Sb2XeF12 (P21): theory against experiment

Density. Calculations give 4.07 g/cm³ with r2SCAN+rVV10. Experiment gives 3.69 g/cm³ (298 K).